Formula	Symmetry	System	Method	Remark	Result
niobium vanadium boride (NbVB2)	P2_1/m	P21/m-ordered, unlike-pair fraction 40%	PET-OMat-S (machine-learned potential)	-	total-energy difference E − E(ordered Amm2) 0.835 meV atom⁻¹
intermetallic Mn2PtAl3	Pmmm	all spins aligned parallel	HSE06 hybrid DFT	-	net magnetization 1.07 Bohr magnetons per atom
Ba3RhC3N3	P6_3/m	+0.8% uniaxial strain parallel to [11-20]	r2SCAN meta-GGA	-	average volume per atom 21.7 Å^3/atom
C12H8AgN5O3	C2	-	r2SCAN+D3(BJ)	-	electron effective mass m* 2.52 m_0
Y2Zn2Cd	P4/mbm	-	GGA-PBEsol	without LO-TO splitting	top zone-centre optical mode 209 cm-1
barium strontium titanium oxide (BaSr2Ti3O9)	P-3m1	+0.8% uniaxial strain parallel to [11-20]	HSE06 hybrid DFT	-	calculated lowest direct band-gap energy E_dir 3.474 eV
cesium lead bromide (CsPbBr3)	P4/mbm	ε = -3% along [100], all other strain components zero	r2SCAN meta-GGA	-	calculated lowest direct band-gap energy E_dir 2.122 eV
Mo4Au3O12	Im-3	-	r2SCAN meta-GGA	-	ΔE_f -1.41 eV per atom
W2CoNi2Si4	P3m1	-	GGA-PBEsol	-	DOS near E_F (about ±0.2 eV) 0.323 states/eV per atom; shear modulus (VRH average) 75.87 GPa; Young's modulus E in the Hill approximation 202.1 GPa; elastic tensor component C11 274.9 GPa; elastic tensor component C12 164.9 GPa; elastic tensor component C13 149.8 GPa
In4Al3NAs6	R3m	-	r2SCAN meta-GGA	-	ΔE_f -0.35 eV per atom
nickel chromium antimonide (NiCrSb2)	P6_3/mmc	-	r2SCAN meta-GGA	not the ground state	elastic tensor component C13 53.79 GPa; elastic tensor component C33 122.9 GPa; elastic tensor component C44 39.61 GPa; maximum spin magnetic moment on a single atom 3.800 μ_B; ν (Hill average) 0.293; longitudinal wave speed c_L in a polycrystal 3.941 km s⁻¹
Zn3Hg5Se4Te4	Cm	P1-ordered, unlike-pair fraction 58%	HSE06 hybrid DFT	doubtful: it includes the strain energy of another functional's geometry	total energy with respect to the Cm configuration with 58% unlike-atom pairs 0.009 meV atom⁻¹